Calculated properties

rev-vdW-DF2 gives CoSBr (C2/m) (remark: doubtful: two programs disagree under rev-vdW-DF2) a calculated band gap of 0.40 eV.
hybrid DFT (HSE06) gives the (100) surface of HfSeTe (F-43m) (9.7 Å film) a calculated band gap of 0.43 eV.
hybrid DFT (HSE06) predicts that GaAu4Hf(100) surface (Cmmm) (7.3 Å film) has a calculated band gap of 0.00 eV.
HSEsol predicts that the (110) surface of La2IrPd (P4/mmm) (5.0 Å film) has a calculated band gap of 0.00 eV.
DFT (r2SCAN) gives BiSnCs(10-10) surface (P63mc) (15.8 Å film) a calculated band gap of 0.00 eV.
DFT (PBEsol) gives the (110) surface of CaZn (Pm-3m) (15.3 Å film) a calculated band gap of 0.00 eV.
hybrid DFT (HSE06) gives Cu4MnSc5(110) surface (P4/mmm) (9.0 Å film) a calculated band gap of 0.00 eV.
HSEsol predicts that TiWO4(100) surface (P21212) (9.3 Å film) has a calculated band gap of 0.87 eV.
hybrid DFT (HSE06) gives Al2CuPd2Y3Mg(110) surface (Amm2) (7.5 Å film) a calculated band gap of 0.00 eV.
optB86b-vdW predicts that a sheet of Mo2SSe3 (Pmc21) (2 layers) has a calculated band gap of 1.18 eV.
HISS predicts that Mo4W3Ta(010) surface (Immm) (6.7 Å film) has a calculated band gap of 0.00 eV.
DFT (PBEsol) gives Ir4La8Ba(110) surface (C2/m) (8.2 Å film) a calculated band gap of 0.00 eV.
HSE12 gives an atomically thin sheet of SnHf2Se6 (P-31m) (1 layer) a calculated band gap of 1.11 eV.
hybrid DFT (HSE06) gives the (010) surface of CuGaSTe (Cc) (12.0 Å film) a calculated band gap of 2.25 eV.
hybrid DFT (HSE06) gives Cd3O2Cl2 (P21/c) a calculated band gap of 2.64 eV.
HSE03 gives Rh5Fe4Mg (P4/mmm) a calculated band gap of 0.00 eV.
MS0 gives Sc4CSn2(001) surface (I4/mmm) (7.4 Å film) a calculated band gap of 0.38 eV.
HSE12s predicts that AlInMg (P4/nmm) has a calculated band gap of 0.00 eV.
rMS-RPBEl predicts that SnGeTe3 (P-31m) has a calculated band gap of 0.00 eV.
optB88-vdW gives Ni3AsS(010) surface (Pmc21) (12.9 Å film) a calculated band gap of 0.00 eV.
HISS predicts that a (100) film of Ca2MgPt2 (about 9 Å thick, with Ba for the outermost Ca) has a calculated band gap of 0.00 eV.
DFT (r2SCAN) gives the (001) surface of CsAlSe2 (C2/c) (22.2 Å film) a calculated band gap of 3.09 eV.
HSEsol gives a (100) thin film of Ni4Co4Mn (about 11 Å thick (on the ordered crystal's own axes)) a calculated band gap of 0.00 eV.
hybrid DFT (HSE06) gives InCuMg4(100) surface (C2/c) (7.6 Å film) a calculated band gap of 0.00 eV.
DD-RSH-CAM+SOC gives LuOH (R-3m) a calculated band gap of 4.96 eV.
hybrid DFT (HSE06) predicts that the (101) surface of La2Sb (P4/nmm) (16.4 Å film) has a calculated band gap of 0.00 eV. In experiments on bulk La2Sb (I4/mmm), the band gap is 0 eV (a metal, no gap).
HSE06+D3 predicts that Bi2Te3SeCl8 (P1) has a calculated band gap of 1.78 eV.
hybrid DFT (HSE06) predicts that Rh3Sn4 (P-1) has a calculated band gap of 0.00 eV.
vdW-DF-C09 gives AlIn5As2P4 (P1) a calculated band gap of 0.70 eV.
HISS+SOC gives HfMgAs2 (R-3m) a calculated band gap of 0.00 eV.
DFT (r2SCAN) predicts that InAg4(10-11) surface (R-3m) (5.1 Å film) has a calculated band gap of 0.00 eV.
HISS gives the (10-10) surface of TiNb2C (P63/mmc) (13.3 Å film) a calculated band gap of 0.00 eV.